| crystal | method | remark | result |
|---|---|---|---|
| Ta(NH)Cl2 on N-terminated ε-TaN(10-11) | rev-vdW-DF2 | some starts fell apart, so it may be short-lived | length of the N–H bond in the adsorbed state 1.03 Å |
| MoO(NH2)Cl3 on Mo/N-terminated β-Mo2N(001) | rev-vdW-DF2 | - | length of the N–H bond in the adsorbed state 1.02 Å; length of the Mo–O bond in the adsorbed state 1.82 Å |
| Ti(NH)F4 adsorbed on N/Ti-terminated TiN(100) | rev-vdW-DF2 | - | length of the N–H bond in the adsorbed state 1.02 Å |